DFT results

GaN (gallium nitride), tungsten-on-gallium substitution (WGa), charge +2, spin 1/2, about Cs symmetry, nucleus: N with 1 W at 1.94 Å and 3 Ga at 2.03 Å, 1.94 Å from the atom with the most spin / HSE06 / isotropic ¹⁴N hfcc: -2.74 MHz / ¹⁴N anisotropic hyperfine constant b (A∥ = a + 2b): 2.68 MHz / ¹⁴N quadrupole coupling constant e²qQ/h: 0.71 MHz / EFG asymmetry (Vxx − Vyy)/Vzz: 0.27 / N↑ − N↓ in the atom's Voronoi cell: 0.052 electrons / s-orbital spin population in the atom's PAW sphere: -0.001 electrons
wurtzite AlN (P63mc), Ca on Al's site next to Ca on Al's site, charge -1, spin 1/2, about Cs symmetry, nucleus: N with 4 Al at 1.88 to 1.91 Å, 2.89 Å from the atom with the most spin, mean of 2 alike / DD-PBE0 on HSE06 geometries / isotropic ¹⁴N hfcc: 1.11 MHz / ¹⁴N anisotropic hyperfine constant b (A∥ = a + 2b): 1.09 MHz / ¹⁴N quadrupole coupling constant e²qQ/h: -0.31 MHz / N↑ − N↓ in the atom's Voronoi cell: 0.016 electrons
θ-Al2O3 (C2/m), N on O's site next to a vacancy of Al, charge +3, spin 1/2, on the Al site with 4 O at a mean 1.77 Å and the O site with 3 Al at a mean 1.83 Å, about Cs symmetry, nucleus: N with 3 O at 1.32 to 1.34 Å, part of the defect and with the most spin / HSE06 / isotropic ¹⁴N hfcc: 124 MHz / ¹⁴N anisotropic hyperfine constant b (A∥ = a + 2b): 32.0 MHz / ¹⁴N quadrupole coupling constant e²qQ/h: -5.52 MHz / EFG asymmetry (Vxx − Vyy)/Vzz: 0.04 / N↑ − N↓ in the atom's Voronoi cell: 0.498 electrons / s-orbital spin population in the atom's PAW sphere: 0.044 electrons
cubic diamond (carbon), nitrogen at a substitutional site adjacent to oxygen at a substitutional site (NC–OC), charge 0, spin 1/2, about Cs symmetry, nucleus: N with 3 C at 1.44 to 1.46 Å, part of the defect, 2.98 Å from the atom with the most spin / r²SCAN on HSE06 geometries (remark: in a test radical the isotropic part was over 25% off the all-electron value) / isotropic ¹⁴N hfcc: 3.73 MHz / ¹⁴N anisotropic hyperfine constant b (A∥ = a + 2b): 0.47 MHz